1. reaction Ir(MeCp)(chd)* → Ir(MeCp)* + chd* on Ir(111) precovered with 5.6 NH per nm², 1.61 nm² cell, chd: 1,3-cyclohexadiene: harmonic transition-state theory on optB88-vdW//rev-vdW-DF2 (remark: the same calculation in rev-vdW-DF2 missed its lab check on clean surfaces' barriers; the layer has a lower arrangement that the search missed; the search may have missed a lower arrangement of the layer; a lower path, on which other bonds change too, may exist; DFT didn't follow the whole path; may be too fast, as any rise to the separated fragments isn't counted) log10 of the forward rate constant in s⁻¹ (200 °C) -4.9, log10 of the forward rate constant in s⁻¹ (300 °C) -1.6, log10 of the forward rate constant in s⁻¹ (400 °C) 0.7, log10 of the reaction probability per collision from the gas (300 °C, if the layer doesn't block it) -9.4
2. the reaction Zr(CH3)2* + H* → Zr(CH3)* + CH4* on Al-terminated D023-ZrAl3(110): harmonic transition-state theory on optB88-vdW//rev-vdW-DF2 (remark: the same calculation in rev-vdW-DF2 missed its lab check on barriers; the saddle is only one stage's, and another may be higher; DFT didn't follow the whole path) log10 of the forward rate constant in s⁻¹ (200 °C, per site at unit coverages) 4.1, log10 of the forward rate constant in s⁻¹ (300 °C, per site at unit coverages) 5.8, log10 of the forward rate constant in s⁻¹ (400 °C, per site at unit coverages) 7.0, log10 of the backward rate constant in s⁻¹ (300 °C, per site at unit coverages) 4.8
3. elementary step SiH<sub>2</sub>I<sub>2</sub>* → SiHI<sub>2</sub>* + H* on the Co/Si-terminated CoSi(100) surface precovered by 0.6 iPr-dad nm⁻², 1.56 nm² cell, iPr-dad: 1,4-diisopropyl-1,4-diazabutadiene: harmonic transition-state theory on r²SCAN+rVV10//rev-vdW-DF2 (remark: the same calculation in rev-vdW-DF2 missed its lab check on clean surfaces' barriers; an adsorbed state may be short-lived; it may split as it lands; the slab's lower magnetic state isn't used) log10 of the forward rate constant in s⁻¹ (200 °C) 11.0, log10 of the forward rate constant in s⁻¹ (300 °C) 11.4, log10 of the forward rate constant in s⁻¹ (400 °C) 11.7
4. reaction SiH<sub>4</sub>* + Cl* → SiH<sub>3</sub>* + HCl* on Si-terminated Mo<sub>5</sub>Si<sub>3</sub>(110): harmonic transition-state theory on r²SCAN+rVV10//rev-vdW-DF2 (remark: the same calculation in rev-vdW-DF2 missed its lab check on barriers; only an estimate, as no saddle converged) log10 of the forward rate constant in s⁻¹ (200 °C, per site at unit coverages) -7.9, log10 of the forward rate constant in s⁻¹ (300 °C, per site at unit coverages) -4.2, log10 of the forward rate constant in s⁻¹ (400 °C, per site at unit coverages) -1.6, log10 of the backward rate constant in s⁻¹ (300 °C, per site at unit coverages) 5.6
5. the reaction CO* → C* + O* on Si-terminated TaSi2(10-12) precovered with 5.9 O per nm², 1.53 nm² cell: harmonic transition-state theory on rev-vdW-DF2 (remark: this method missed its lab check on clean surfaces' barriers; the surface itself rearranges; the barrier may be too high, as the path starts above the reactants' lowest state) log10 of the forward rate constant in s⁻¹ (200 °C) -2.1, log10 of the forward rate constant in s⁻¹ (300 °C) 0.3, log10 of the forward rate constant in s⁻¹ (400 °C) 2.0, log10 of the backward rate constant in s⁻¹ (300 °C, per site at unit coverages) -11.8
6. *Mo(NH<sub>2</sub>)(PF<sub>3</sub>)<sub>2</sub> → *Mo(PF<sub>3</sub>)<sub>2</sub> + *NH<sub>2</sub> on β-Mo<sub>2</sub>N(001) (Mo/N-terminated): harmonic transition-state theory on RPBE//rev-vdW-DF2 log10 of the forward rate constant in s⁻¹ (200 °C) 5.9, log10 of the forward rate constant in s⁻¹ (300 °C) 7.3, log10 of the forward rate constant in s⁻¹ (400 °C) 8.3, log10 of the backward rate constant in s⁻¹ (300 °C, per site at unit coverages) 10.4
7. N<sub>2</sub>H<sub>4</sub>* → 2 NH<sub>2</sub>* on NH-precovered Mo(321) (12.6 NH/nm²), 1.11 nm² of surface per periodic cell: harmonic transition-state theory on rev-vdW-DF2 (remark: this method missed its lab check on clean surfaces' barriers; the barrier may be too high, as the path starts above the reactants' lowest state) log10 of the forward rate constant in s⁻¹ (200 °C) 7.4, log10 of the forward rate constant in s⁻¹ (300 °C) 8.4, log10 of the forward rate constant in s⁻¹ (400 °C) 9.0, log10 of the backward rate constant in s⁻¹ (300 °C, per site at unit coverages) -25.6
8. CCHCHCHC* → CHCHCHC* + C* on Pt(111): harmonic transition-state theory on RPBE//rev-vdW-DF2 (remark: the barrier may be too low, as DFT didn't follow the whole path) log10 of the forward rate constant in s⁻¹ (200 °C) -7.1, log10 of the forward rate constant in s⁻¹ (300 °C) -3.7, log10 of the forward rate constant in s⁻¹ (400 °C) -1.3, log10 of the backward rate constant in s⁻¹ (300 °C, per site at unit coverages) 3.5
9. ligand dissociation step Al(CH<sub>3</sub>CH(CH<sub>2</sub>)CH<sub>3</sub>)(CH<sub>2</sub>CHCH<sub>2</sub>)_ads → Al(CH<sub>2</sub>CHCH<sub>2</sub>)_ads + CH<sub>3</sub>CH(CH<sub>2</sub>)CH<sub>3</sub>_ads on the Al-terminated Ni<sub>2</sub>Al<sub>3</sub>(10-11) slab: harmonic transition-state theory on RPBE//rev-vdW-DF2 log10 of the forward rate constant in s⁻¹ (200 °C) 3.9, log10 of the forward rate constant in s⁻¹ (300 °C) 5.4, log10 of the forward rate constant in s⁻¹ (400 °C) 6.4, log10 of the backward rate constant in s⁻¹ (300 °C, per site at unit coverages) 3.0
10. reaction cyclo[C(CH2CH3)CH2CH2CHCH]* → EtCpH* + H* on Al-terminated NiAl(100), EtCpH: 1-ethylcyclopentadiene: harmonic transition-state theory on optB88-vdW//rev-vdW-DF2 (remark: the same calculation in rev-vdW-DF2 missed its lab check on barriers; the barrier may be too low, as DFT didn't follow the whole path) log10 of the forward rate constant in s⁻¹ (200 °C) 5.5, log10 of the forward rate constant in s⁻¹ (300 °C) 6.9, log10 of the forward rate constant in s⁻¹ (400 °C) 7.9, log10 of the backward rate constant in s⁻¹ (300 °C, per site at unit coverages) 1.1
11. the reaction MoO2* → MoO* + O* on Si-terminated Mo3Si(110) precovered with 11.8 O per nm², 1.35 nm² cell: harmonic transition-state theory on r²SCAN+rVV10//rev-vdW-DF2 (remark: the same calculation in rev-vdW-DF2 missed its lab check on clean surfaces' barriers; the surface itself rearranges; the layer rearranges into a higher form than its reference, and a lower one may exist; the layer has a lower arrangement that the search missed) log10 of the forward rate constant in s⁻¹ (200 °C) -1.4, log10 of the forward rate constant in s⁻¹ (300 °C) 1.1, log10 of the forward rate constant in s⁻¹ (400 °C) 2.8
12. surface reaction SiClOCH<sub>3</sub>(a) → CH<sub>3</sub>O(a) + SiCl(a) on ZrSi<sub>2</sub>(021) terminated by Si (cell with c < a < b): harmonic transition-state theory on rev-vdW-DF2 (remark: this method missed its lab check on barriers; the barrier may be too low, as DFT didn't follow the whole path) log10 of the forward rate constant in s⁻¹ (200 °C) 6.2, log10 of the forward rate constant in s⁻¹ (300 °C) 7.2, log10 of the forward rate constant in s⁻¹ (400 °C) 7.9, log10 of the backward rate constant in s⁻¹ (300 °C, per site at unit coverages) 0.8